When one F atom replacing one O atom in amorphous In-Ga-Zn oxide (In:Ga:Zn atomic ratio 10:1:1) (at an O site originally bonded to Ga at 1.86 Å, Ga at 1.87 Å, Zn at 1.97 Å, Fermi level at the conduction band minimum, against ½F2 and ½O2) is calculated with HSE (remark: a learned potential made the glass; not checked against measurements; one site in one model; includes a lasting rearrangement of the glass), the formation energy (charge +1) is -1.78 eV.
When atomic H adsorbed on Ni/Si-terminated NiSi(111) precovered with 1.9 dmap per nm² (1.54 nm² cell, dmap: 1-dimethylamino-2-propoxide) is calculated with r2SCAN+rVV10//rev-vdW-DF2 (remark: the same calculation in rev-vdW-DF2 missed its lab check on clean surfaces; the layer rearranges into a lower form than its reference), the formation energy (against H2(g)) is -0.76 eV.
We ran optB88-vdW//rev-vdW-DF2 on CH3CO/Si-covered δ-Ni2Si(100) (b < a < c, Ni-terminated, 15.3 Si/nm²) (1.05 nm² cell) (remark: the same calculation in rev-vdW-DF2 missed its lab check on clean surfaces; the surface itself rearranges) and found that its formation energy (against CH4(g), H2O(g) and H2(g)) is 1.09 eV and its change in adsorption energy from the clean surface (positive if weaker) is -0.50 eV.
We ran HISS on near-interface N_O in an a-Al2O3/a-InGaZnO4 stack (2.6 Å into the amorphous Al2O3 from interface 2, at a site bonded to 2 Al, Fermi level at the VBM of amorphous InGaZnO4, against N2 molecules and O2 molecules) (remark: one site in one model; not checked against measurements) and found that its formation energy (charge 0) is 5.32 eV and its formation energy (charge -1) is 8.69 eV.
We ran RPBE//rev-vdW-DF2 on HCO adsorbed on Ru(0001) precovered with 2.9 PF3 per nm² (1.02 nm² cell) (remark: the same calculation in rev-vdW-DF2 missed its lab check on clean surfaces) and found that its formation energy (against CH4(g), H2O(g) and H2(g)) is 1.97 eV.
When interstitial H near the Si(001)/SiO2 interface (1.2 Å into the Si from interface 1, bonded to 2 Si at charge +1, bonded to 1 Si at charge -1, Fermi level at the VBM of Si, against H2 molecules) is calculated with HSE (remark: one site in one model; not checked against measurements), the formation energy (charge +1) is 0.47 eV, the formation energy (charge 0) is 1.25 eV and the formation energy (charge -1) is 1.90 eV.
When interstitial O near the interface of SiO2 on the polar faces of 4H-SiC (0.6 Å into the amorphous SiO2 from interface 2, the C face, (000-1), of 4H-SiC against SiO2, bonded to 2 Si at charge 0, bonded to 2 Si at charge -2, Fermi level at the VBM of 4H-SiC, against O2 molecules) is calculated with r²SCAN (remark: one site in one model; the defect moves or rebonds away from this site; not checked against measurements), the formation energy (charge 0) is -2.24 eV.
When interstitial H near the Si(001)/Si4O5N2 interface (8.2 Å into the Si from interface 2, bonded to 2 Si at charge +1, bonded to 1 Si at charge -1, Fermi level at the VBM of Si, against H2 molecules) is calculated with HSE (remark: one site in one model; its depth differs with its charge; not checked against measurements), the formation energy (charge -1) is 2.46 eV.
We ran HSE on an O vacancy near the interface of amorphous SiO2 on β-Ga2O3(-201) (3.1 Å into the amorphous SiO2 from interface 2, at a site bonded to 2 Si, Fermi level at the VBM of β-Ga2O3, against O2 molecules) (remark: one site in one model; not checked against measurements) and found that its formation energy (charge 0) is 5.23 eV.
We ran r²SCAN on a near-interfacial In vacancy in the Al2O3/In0.5Ga0.5As(001) heterostructure (As-terminated substrate) (5.4 Å into the In0.5Ga0.5As from interface 2, the lower As-terminated (001) face of In0.5Ga0.5As against Al2O3, at a site bonded to 4 As, Fermi level at the VBM of In0.5Ga0.5As, against tetragonal In) (remark: one site in one model; not checked against measurements) and found that its formation energy (charge 0) is 2.89 eV, its formation energy (charge -1) is 2.82 eV, its formation energy (charge -2) is 3.59 eV and its formation energy (charge -3) is 4.13 eV.
When Al(CH3CH(CH2)CH3)(CH2CHCH2)/Ni2Al3(10-11) (Al-terminated) is calculated with r2SCAN+rVV10//rev-vdW-DF2 (remark: the same calculation in rev-vdW-DF2 missed its lab check), the formation energy (against Al(s), CH4(g) and H2(g)) is 4.52 eV.
We ran r2SCAN+rVV10//rev-vdW-DF2 on SiHCl2* on CsCl-structured RuSi(110), Ru/Si-terminated, precovered with 12.3 O nm⁻² (0.97 nm² cell) (remark: the same calculation in rev-vdW-DF2 missed its lab check on clean surfaces; the surface itself rearranges; the layer rearranges into a lower form than its reference; the search may have missed a lower arrangement of the layer; may include a further rebuilding of the surface) and found that its formation energy (against HCl(g), SiH4(g) and H2(g)) is -1.73 eV and its change in adsorption energy from the clean surface (positive if weaker) is 1.55 eV.
We ran rev-vdW-DF2 on CHNH(ads) on RuAl(110) with Al/Ru termination (remark: this method missed its lab check) and found that its formation energy (against CH4(g), NH3(g) and H2(g)) is 0.60 eV.
We ran optB88-vdW//rev-vdW-DF2 on the CCCH2CH2CCHCH2CH2 ring adsorbed on Ir(100) (remark: the same calculation in rev-vdW-DF2 missed its lab check) and found that its formation energy (against CH4(g) and H2(g)) is 5.97 eV.
When O adsorbed as a single atom on Rh(111) carrying 2.5 CH3C(NCH3)2 fragments/nm² (1.57 nm² cell, Me-amd: N,N'-dimethylacetamidinate) is calculated with rev-vdW-DF2 (remark: this method missed its lab check on clean surfaces), the formation energy (against H2O(g) and H2(g)) is 0.16 eV.
We ran RPBE//rev-vdW-DF2 on SiI2N(CH3)2(ads) on Ti5Si3(0001) with Si/Ti termination (remark: the same calculation in rev-vdW-DF2 missed its lab check; the program warned about an electronic state; some starts fell apart, so it may be short-lived) and found that its formation energy (against CH4(g), NH3(g), SiH4(g), HI(g) and H2(g)) is -1.16 eV.
We ran HISS on near-interface Ga_Si in an a-SiO2/a-InGaZnO4 stack (0.1 Å into the amorphous SiO2 from interface 1, at a site bonded to 4 O, Fermi level at the VBM of amorphous InGaZnO4, against α-Ga and Si) (remark: one site in one model; not converged with the cell's size; a hybrid's energy for a metal is a doubtful reference; not checked against measurements) and found that its formation energy (charge +1) is 4.87 eV.
When H adatom on Al/Ir-terminated IrAl(110) pre-dosed with PF3 at 2.9 nm⁻² (1.02 nm² cell) is calculated with r2SCAN+rVV10//rev-vdW-DF2 (remark: the same calculation in rev-vdW-DF2 missed its lab check on clean surfaces), the formation energy (against H2(g)) is -0.82 eV and the change in adsorption energy from the clean surface (positive if weaker) is -0.09 eV.
We ran HISS on a Ge vacancy near the interface of SiO2 on Si0.5Ge0.5(001) strained to Si (9.0 Å into the Si0.5Ge0.5 from interface 2, at a site bonded to 2 Ge + 2 Si, Fermi level at the VBM of Si0.5Ge0.5, against Ge) (remark: one site in one model; not converged with the cell's size; not checked against measurements) and found that its formation energy (charge -1) is 4.43 eV.
We ran r²SCAN on O vacancy near the amorphous La2O3/amorphous HfO2 interface (4.5 Å into the amorphous La2O3 from interface 2, at a site bonded to 4 La, Fermi level at the VBM of amorphous La2O3, against O2 molecules) (remark: one site in one model; a lower electronic state wasn't relaxed; not checked against measurements) and found that its formation energy (charge 0) is 6.87 eV.
When Ni(CH3CH(CH3)NC(CH3)NC(CH3)CH3)(iPr-amd) adsorbed on Al-terminated NiAl(100) (iPr-amd: N,N'-diisopropylacetamidinate) is calculated with rev-vdW-DF2 (remark: this method missed its lab check), the formation energy (against Ni(s), CH4(g), NH3(g) and H2(g)) is 9.68 eV.
When Ir(CH2CHCH2)(CH2CCH2) adsorbed on Si-terminated IrSi(011) (b < a < c) precovered with 15.3 Si nm⁻² (1.57 nm² cell) is calculated with r2SCAN+rVV10//rev-vdW-DF2 (remark: the same calculation in rev-vdW-DF2 missed its lab check on clean surfaces; the surface itself rearranges; the layer is metastable), the formation energy (against Ir(s), CH4(g) and H2(g)) is 4.58 eV.
We ran HISS on interstitial O near the monoclinic HfO2(001)/amorphous SiO2 interface (2.3 Å into the monoclinic HfO2 from interface 2, bonded to 3 Hf at charge 0, bonded to 3 Hf at charge -2, Fermi level at the VBM of monoclinic HfO2, against O2 molecules) (remark: one site in one model; the defect moves or rebonds away from this site; its depth differs with its charge; not checked against measurements) and found that its formation energy (charge -2) is 6.39 eV.
We ran RPBE//rev-vdW-DF2 on CH3NHC(ads) on CoSi2(110) with Co/Si termination (remark: the same calculation in rev-vdW-DF2 missed its lab check) and found that its formation energy (against CH4(g), NH3(g) and H2(g)) is 3.01 eV.
We ran DD-PBE0 on an O vacancy in amorphous In-W-Zn oxide (In:W:Zn = 3:1:2) (mean over sites, Fermi level at the conduction band minimum, against ½O2) (remark: a learned potential made the glass; not checked against measurements; single trapped electrons weren't searched, and may be lower in hybrids; some of its traps are shallow in r2SCAN, and may ionise in a larger cell; at some sites another trap is over 1 eV lower) and found that its formation energy (charge 0) is 3.38 eV.
When monatomic hydrogen adsorbed on the (110) facet of CoAl terminated by both Al and Co after uptake of 7.7 chlorine adatoms per square nanometer (0.91 nm² cell) is calculated with optB88-vdW//rev-vdW-DF2 (remark: the same calculation in rev-vdW-DF2 missed its lab check on clean surfaces), the formation energy (against H2(g)) is -0.45 eV and the change in adsorption energy from the clean surface (positive if weaker) is 0.22 eV.
When SiH2CH3 adsorbed on Si-terminated PtSi(011) (b < a < c) precovered with 15.8 Si nm⁻² (1.58 nm² cell) is calculated with RPBE//rev-vdW-DF2 (remark: the same calculation in rev-vdW-DF2 missed its lab check on clean surfaces; the surface itself rearranges; the layer rearranges into a lower form than its reference; the search may have missed a lower arrangement of the layer), the formation energy (against CH4(g), SiH4(g) and H2(g)) is -0.10 eV and the change in adsorption energy from the clean surface (positive if weaker) is 0.13 eV.
We ran r²SCAN on substitutional Cl on the O site in amorphous In-Zn-O (In:Zn = 1:5) (at an O site originally bonded to In at 2.04 Å, In at 2.08 Å, In at 2.13 Å, Fermi level at the conduction band minimum, against ½Cl2 and ½O2) (remark: a learned potential made the glass; not checked against measurements; one site in one model) and found that its formation energy (charge +1) is 0.70 eV.
We ran HSE06 (relaxed in HSE06) on fluorine interstitial (F_i) in amorphous In2O3 (at a site where it rests at charge -1 as a fluoride ion, with F bonded to In at 2.20 Å, In at 2.27 Å, In at 2.45 Å, In at 2.48 Å, Fermi level at the conduction band minimum, against ½F2) (remark: a learned potential made the glass; not checked against measurements; one site in one model) and found that its formation energy (charge -1) is -2.41 eV.
When V_O near the amorphous-Al2O3/SnO(001) interface (3.8 Å into the amorphous Al2O3 from interface 2, at a site bonded to 3 Al, Fermi level at the VBM of SnO, against O2 molecules) is calculated with r2SCAN+rVV10 (remark: one site in one model; a nearby site is lower; a lower state of another sort isn't counted; not converged with the cell's size; a lower structure may be missing; not checked against measurements), the formation energy (charge +2) is 8.77 eV.
We ran r²SCAN on an O vacancy near the interface of GeO2 on Ge(001) (4.8 Å into the amorphous GeO2 from interface 1, at a site bonded to 2 Ge, Fermi level at the VBM of Ge, against O2 molecules) (remark: one site in one model; not checked against measurements) and found that its formation energy (charge +1) is 4.23 eV, its formation energy (charge 0) is 3.60 eV and its formation energy (charge -1) is 4.54 eV.
We ran optB88-vdW//rev-vdW-DF2 on AlH(CH3)/Al3Ta(110) (Al termination, N(CH3)2 precoverage 3.6 nm⁻²) (1.4 nm² cell) (remark: the same calculation in rev-vdW-DF2 missed its lab check on clean surfaces; an adsorbed state may be short-lived) and found that its formation energy (against Al(s) and CH4(g)) is -0.41 eV and its change in adsorption energy from the clean surface (positive if weaker) is -0.36 eV.